Computed values

Task: estimate the AFQMC result for indium monoiodide in Cmcm, #63.
Answer: atomization energy per atom 2.593 eV/atom
In experiments on it, the cohesive energy is 2.35 eV per atom.

Task: estimate the r2SCAN+rVV10 result for Sn2PbSiO8 in Cmmm.
Answer: mean atomic volume 11.2 Å3/atom

Task: estimate the r2SCAN result for ordered Zn0.5Hg0.5S0.25Se0.5Te0.25 in Pmm2, #25.
Answer: calculated electronic band gap 0.30 eV

Task: estimate the SevenNet-0 (machine-learned potential) result for RuPt2 in P-3m1, #164.
Answer: lowest optical phonon frequency at Γ (imaginary shown as negative) 49.72 cm-1

Task: estimate the r2SCAN result for W3Ge4 in I4/mmm, #139.
Answer: lowest optical phonon frequency at Γ (imaginary shown as negative) 109.9 cm-1

Q: What does PBEsol give for Pb3CdSe3Te in R3m, #160?
A: The incompressibility is 55 GPa.

Task: estimate the HSE06 result for ordered Cd0.2Zn0.8Se0.2Te0.8 in R3m, #160 (+2.4% biaxial strain in the (10-10) plane, other dimensions held).
Answer: calculated smallest valence-to-conduction band gap at the same k-point 1.076 eV, energy difference ΔE with respect to the unstrained lattice 11.17 meV atom⁻¹ and avg. in-plane stress (+ = tension) 2.433 GPa

Q: What does WC give for Rb2AuH5 in I4mm, #107?
A: The mean atomic volume is 19.1 Å3/atom.

Q: What does r2SCAN+SOC give for Hf2AlSi2 in C2/m, #12?
A: The mean atomic volume is 16.6 Å3/atom.

Q: What does PET-OMAD-S (machine-learned potential) give for MoNbCu3Al3 in P4mm, #99?
A: The polycrystalline shear modulus in the Voigt-Reuss-Hill approximation is 67.99 GPa, the Young's modulus E in the Hill approximation is 176.2 GPa, the elastic stiffness coefficient c11 is 206.2 GPa, the elastic stiffness coefficient c12 is 129.4 GPa, the elastic stiffness coefficient c13 is 103.2 GPa and the elastic stiffness coefficient c33 is 211.3 GPa.

Q: What does PBEsol+DMFT give for Zr2Nb2CB3 in Cmmm, #65?
A: The calculated electronic band gap is 0.00 eV.

Task: estimate the WC result for CaP4 in P21/c (remark: doubtful: the gap is so narrow that the bands may be inverted).
Answer: me* 0.72 mₑ

Q: What does PET-OMAD-S (machine-learned potential) give for ordered MgS0.2Se0.8 in Immm, #71 (at 2 GPa)?
A: The mean κ_lat (T = 300 K) is 7.394 W/(m·K) and the isotropic average of the lattice thermal conductivity tensor at 300 K in the absence of isotopic disorder is 7.546 W/(m·K).

Q: What does PBEsol give for Rb2MnCl4Br2 in I4/mmm?
A: The polycrystalline shear modulus in the Voigt-Reuss-Hill approximation is 7.37 GPa, the Young's modulus E in the Hill approximation is 18.69 GPa, the elastic stiffness coefficient c11 is 24.79 GPa, the elastic stiffness coefficient c12 is 6.52 GPa, the elastic stiffness coefficient c13 is 9.94 GPa and the elastic stiffness coefficient c33 is 18.82 GPa.

Q: What does PBEsol give for BaRaSr4S6 in C2/m, #12?
A: The longitudinal acoustic velocity (polycrystalline average) is 4.534 km/s, the transverse acoustic velocity vT in polycrystalline form is 2.625 km/s and the ΘD (elastic) is 283.3 K.

Task: estimate the r2SCAN+SOC result for Hf2TaMo3 in Cmm2, #35.
Answer: ΔEf 0.06 eV/atom